DFT results

Within r²SCAN, strontium tin oxide (Sr4SnO6) [R-3c] is found to have a modulus of elasticity in shear of 53 GPa and a Young's modulus of elasticity of 134 GPa.

Within r2SCAN+rVV10, Sc2SbTe [P63/mmc] is found to have a modulus of elasticity in shear of 43 GPa and a Young's modulus of elasticity of 107 GPa.